According to HSE06 on r²SCAN geometries, an O atom (bonded to 2 Ga and 1 Zn; 3.80 Å from the defect) at an O vacancy with one H 2.6 Å away (charge -1; as H on metal; the missing O was bonded to 4 Zn; the metals nearest to the vacant site are Zn at 1.5 Å, Zn at 1.6 Å, Zn at 1.8 Å, Zn at 2.1 Å and Zn at 3.5 Å) in amorphous Ga-Zn oxide (Ga:Zn = 1:2) (remark: such values missed their lab check; a learned potential made the glass; metals trap two of the electrons, and in HSE06 such forms are almost never as stable as charge +1) has a nuclear quadrupole coupling constant C_Q of ¹⁷O of 4.47 MHz. At the r²SCAN level, an O atom (bonded to 2 Ga and 1 Zn; 2.64 Å from the defect) at an O vacancy holding one H (charge +1; as H on metal; the missing O was bonded to 2 Ga and 1 Zn; nearest metals Ga at 1.7 Å, Ga at 2.2 Å, Zn at 2.7 Å, Ga at 2.9 Å and Ga at 3.5 Å) in amorphous 1:4:1 indium-gallium-zinc oxide (remark: such values missed their lab check; a learned potential made the glass) shows a nuclear quadrupole coupling constant C_Q of ¹⁷O of 5.46 MHz and an EFG asymmetry parameter η of 0.44. At the HSE06 on r²SCAN geometries level, an O atom (bonded to 3 In at 2.09 to 2.11 Å) in amorphous 10:1:1 indium-gallium-zinc oxide (no defects, quench #5) (remark: such values missed their lab check; a learned potential made the glass) shows a nuclear quadrupole coupling constant C_Q of ¹⁷O of 5.53 MHz. At the r²SCAN level, an O atom (neighbours Ga at 1.89 Å (which has 4 O), Ga at 1.91 Å (5 O), Ga at 1.98 Å (5 O), Zn at 2.12 Å (4 O); 3.74 Å from the defect) at an O vacancy (charge +2; the missing O was bonded to 2 Ga and 1 Zn; nearest metals Zn at 2.2 Å, Ga at 2.9 Å, Ga at 3.4 Å, Ga at 3.4 Å and Zn at 3.4 Å) in amorphous GaZnO_x (Ga/Zn = 2/1) (remark: such values missed their lab check; a learned potential made the glass; includes a lasting rearrangement of the glass) shows a nuclear quadrupole coupling constant C_Q of ¹⁷O of 3.63 MHz and an EFG asymmetry parameter η of 0.31. According to r²SCAN, an O atom (bonded to 4 Zn; 3.09 Å from the defect) at interstitial H (charge +1; as a hydroxyl; nearest metals Zn at 2.4 Å, Zn at 2.4 Å, Zn at 2.5 Å, Ga at 2.6 Å and Zn at 2.6 Å) in amorphous 1:3:6 indium-gallium-zinc oxide (remark: such values missed their lab check; a learned potential made the glass) has a nuclear quadrupole coupling constant C_Q of ¹⁷O of 2.10 MHz and an EFG asymmetry parameter η of 0.81. At the r²SCAN level, an O atom (bonded to 1 Ga and 2 Zn at 1.81 to 1.95 Å) in amorphous 1:1:4 indium-gallium-zinc oxide (no defects, quench #5) (remark: such values missed their lab check; a learned potential made the glass) shows a nuclear quadrupole coupling constant C_Q of ¹⁷O of -4.33 MHz and an EFG asymmetry parameter η of 0.74. According to r²SCAN, an O atom (bonded to 3 Ga; 2.66 Å from the defect) at an O vacancy (charge 0; the missing O was bonded to 3 Ga; nearest metals Ga at 1.5 Å, Ga at 1.5 Å, Ga at 2.4 Å, Ga at 2.9 Å and Ga at 3.3 Å) in amorphous GaZnO_x (Ga/Zn = 5/1) (remark: such values missed their lab check; a learned potential made the glass) has a nuclear quadrupole coupling constant C_Q of ¹⁷O of 5.87 MHz and an EFG asymmetry parameter η of 0.39. At the HSE06 on r²SCAN geometries level, an O atom (bonded to 3 Ga; 3.54 Å from the defect) at an O vacancy holding one H (charge -1; as H on metal; the missing O was bonded to 3 Ga; nearest metals Ga at 1.9 Å, Ga at 2.0 Å, Ga at 2.2 Å, Ga at 3.0 Å and Ga at 3.2 Å) in amorphous Ga2O3 (remark: such values missed their lab check; a learned potential made the glass; metals trap two of the electrons) shows a nuclear quadrupole coupling constant C_Q of ¹⁷O of 4.59 MHz. According to r²SCAN, an O atom (bonded to 3 In; to 4 In without the defect; 3.37 Å from the defect) at an O vacancy (charge 0; the missing O was bonded to 4 In; nearest metals In at 2.0 Å, In at 2.2 Å, In at 2.5 Å, In at 2.5 Å and In at 3.4 Å) in amorphous form of In2O3 (remark: such values missed their lab check; a learned potential made the glass; it may ionize in a larger cell) has a nuclear quadrupole coupling constant C_Q of ¹⁷O of 5.19 MHz and an EFG asymmetry parameter η of 0.33. At the LAK on r²SCAN geometries level, an O atom (bonded to 2 In and 1 Ga; 3.12 Å from the defect) at an O vacancy (charge 0; the missing O was bonded to 1 In and 2 Ga; nearest metals Ga at 1.5 Å, Ga at 1.7 Å, In at 2.2 Å, Ga at 3.5 Å and Ga at 3.6 Å) in amorphous InGaO_x (In/Ga = 1/5) (remark: such values missed their lab check; a learned potential made the glass) shows a nuclear quadrupole coupling constant C_Q of ¹⁷O of -3.05 MHz. According to HSE06 on r²SCAN geometries, an O atom (bonded to 1 Ga and 2 Zn; 3.28 Å from the defect) at an O vacancy (charge 0; the missing O was bonded to 1 In and 3 Zn; nearest metals In at 1.8 Å, Zn at 1.9 Å, Zn at 2.1 Å, Zn at 2.7 Å and Zn at 3.7 Å) in amorphous In-Ga-Zn oxide (In:Ga:Zn = 5:1:6) (remark: such values missed their lab check; a learned potential made the glass) has a nuclear quadrupole coupling constant C_Q of ¹⁷O of 5.10 MHz. According to r²SCAN, an O atom (bonded to 2 In and 1 Ga; 3.12 Å from the defect) at an O vacancy (charge +2; the missing O was bonded to 2 In and 1 Ga; nearest metals Ga at 1.8 Å, In at 2.0 Å, In at 2.5 Å, In at 3.4 Å and Zn at 3.5 Å) in amorphous 3:1:1 indium-gallium-zinc oxide (remark: such values missed their lab check; a learned potential made the glass; includes a lasting rearrangement of the glass) has a nuclear quadrupole coupling constant C_Q of ¹⁷O of 6.13 MHz and an EFG asymmetry parameter η of 0.21. At the r²SCAN level, an O atom (of a hydroxyl; neighbours Zn at 1.99 Å (which has 4 O), Zn at 2.03 Å (4 O), Zn at 2.10 Å (4 O); H at 1.007 Å; 1.01 Å from the defect) at interstitial H (charge -1; as a hydroxyl; nearest metals Zn at 2.4 Å, Zn at 2.4 Å, Zn at 2.5 Å, Zn at 2.6 Å and Ga at 2.7 Å) in amorphous GaZnO_x (Ga/Zn = 1/1) (remark: such values missed their lab check; a learned potential made the glass; metals trap two of the electrons; includes a lasting rearrangement of the glass) shows a nuclear quadrupole coupling constant C_Q of ¹⁷O of -3.22 MHz and an EFG asymmetry parameter η of 0.25. At the LAK on r²SCAN geometries level, an O atom (bonded to 3 In; 3.33 Å from the defect) at an O vacancy holding two H (charge 0; as two H on metals; the missing O was bonded to 3 In and 1 Zn; nearest metals In at 1.7 Å, Zn at 2.3 Å, In at 2.4 Å, In at 2.7 Å and In at 3.6 Å) in amorphous In-Zn oxide (In:Zn = 1:3) (remark: such values missed their lab check; a learned potential made the glass) shows a nuclear quadrupole coupling constant C_Q of ¹⁷O of 4.38 MHz. According to LAK on r²SCAN geometries, an O atom (bonded to 3 In; 3.33 Å from the defect) at interstitial H (charge -1; as H on metal; nearest metals In at 1.8 Å, In at 1.9 Å, Zn at 2.2 Å, Zn at 3.5 Å and In at 3.5 Å) in amorphous InZnO_x (In/Zn = 5/1) (remark: such values missed their lab check; a learned potential made the glass; usually not the lowest form at this charge) has a nuclear quadrupole coupling constant C_Q of ¹⁷O of 5.08 MHz. According to LAK on r²SCAN geometries, an O atom (bonded to 3 In; 3.83 Å from the defect) at interstitial H (charge -1; as H on metal; nearest metals Ga at 1.6 Å, In at 2.0 Å, Ga at 2.7 Å, In at 2.7 Å and Ga at 3.3 Å) in amorphous InGaO_x (In/Ga = 1/1) (remark: such values missed their lab check; a learned potential made the glass; usually not the lowest form at this charge) has a nuclear quadrupole coupling constant C_Q of ¹⁷O of 3.99 MHz.